Task: estimate the DFT (PBEsol) result for CoMoAs2 (space group No. 194).
Answer: bulk modulus B 194 GPa

Q: What does DFT (r2SCAN) give for K2LiP (space group No. 63)?
A: The bulk modulus B is 20 GPa.

Q: What does SevenNet-0 (machine-learned potential) give for ordered Ir2Si0.5Ge0.5 (space group No. 31) (remark: doubtful: it relaxed to a cell whose proportions differ from the given one's by over 8%)?
A: The bulk modulus B is 197 GPa.

Task: estimate the PET-OMat-S (machine-learned potential) result for Mg2CoAl (space group No. 194).
Answer: bulk modulus B 71 GPa

Q: What does DFT (PBEsol) give for CaMgGe (space group P-62m)?
A: The bulk modulus B is 51 GPa.

Q: What does MACE-MPA-0 (machine-learned potential) give for AgCu5 (space group P2/m)?
A: The bulk modulus B is 121 GPa.

Task: estimate the PET-OMat-S (machine-learned potential) result for Nb2WCo4Pt (space group No. 47).
Answer: bulk modulus B 220 GPa

Q: What does DFT (PBEsol) give for NpSi3 (space group No. 123)?
A: The bulk modulus B is 126 GPa.

Q: What does PET-OMat-S (machine-learned potential) give for Fe7Cr6 (space group No. 166)?
A: The bulk modulus B is 116 GPa.

Q: What does DFT (r2SCAN) give for Cd3Al2P4 (space group No. 15)?
A: The bulk modulus B is 51 GPa.

Task: estimate the PET-OMat-S (machine-learned potential) result for GaAl2As3 (space group No. 156).
Answer: bulk modulus B 64 GPa

Q: What does EAM (force field) give for Co4PtPdNi2 (space group No. 65) (pressurized to 10 GPa)?
A: The bulk modulus B is 228 GPa.

Q: What does PET-OMAD-S (machine-learned potential) give for ordered KAl0.5Ga0.5Se2 (space group No. 1)?
A: The bulk modulus B is 16 GPa.

Task: estimate the PET-OMat-S (machine-learned potential) result for ScAgZrSe4 (space group No. 74).
Answer: bulk modulus B 59 GPa

Q: What does DFT (r2SCAN) give for Ir2CoAl4 (space group No. 123)?
A: The bulk modulus B is 177 GPa.

Task: estimate the DFT (r2SCAN) result for TaCu (space group No. 221).
Answer: bulk modulus B 204 GPa

Q: What does BLYP+D3(BJ) give for Cd3SSeTe (space group No. 44)?
A: The bulk modulus B is 51 GPa.

Task: estimate the MACE-MPA-0 (machine-learned potential) result for MnRuNi2Al4 (space group No. 123).
Answer: bulk modulus B 160 GPa

Task: estimate the BEEF-vdW result for UCoSb (space group No. 216) (remark: doubtful).
Answer: bulk modulus B 100 GPa

Task: estimate the PET-OMat-S (machine-learned potential) result for Zr2PtNiSi2 (space group R3m).
Answer: bulk modulus B 135 GPa

Q: What does r2SCAN+D3(BJ) give for ordered WS0.5Se1.5 (space group No. 156)?
A: The bulk modulus B is 56 GPa.

Task: estimate the Stillinger-Weber (force field) result for ordered Hg0.5Zn0.5Se0.5Te0.5 (space group No. 115).
Answer: bulk modulus B 51 GPa

Task: estimate the PET-OMat-S (machine-learned potential) result for Mn2Mo3Pt2Ni3 (space group No. 123) (at the lattice parameters of Mn2Fe3Pt2Ni3).
Answer: bulk modulus B 234 GPa

Q: What does PET-OMat-S (machine-learned potential) give for TiB2 (space group P6/mmm) (on the lattice of CrB2)?
A: The bulk modulus B is 394 GPa.
Experimentally, unstrained TiB2 (P6/mmm) has a bulk modulus of 251 GPa (298 K, adiabatic).

Q: What does DFT (r2SCAN) give for Mg4MnPd5 (space group No. 123) (remark: not the ground state)?
A: The bulk modulus B is 109 GPa.

Q: What does PET-OMAD-S (machine-learned potential) give for AuZn2Pb (space group No. 123)?
A: The bulk modulus B is 71 GPa.

Q: What does hybrid DFT (HSE06) give for PtAg3 (space group P63/mmc) (started as P63/mmc)?
A: The bulk modulus B is 103 GPa.

Q: What does DFT (PBEsol) give for TaWHf2C4 (space group No. 12)?
A: The bulk modulus B is 309 GPa.

Task: estimate the PET-OMAD-S (machine-learned potential) result for LuPd3Au (space group No. 2).
Answer: bulk modulus B 144 GPa

Q: What does SevenNet-l3i5 (machine-learned potential) give for Cr2Pt3 (space group No. 139)?
A: The bulk modulus B is 180 GPa.

Task: estimate the DFT (PBEsol) result for Zn3GeS2Se2 (space group Cmmm).
Answer: bulk modulus B 84 GPa

Q: What does PET-OMat-S (machine-learned potential) give for Ba2CaSb2 (space group No. 164)?
A: The bulk modulus B is 26 GPa.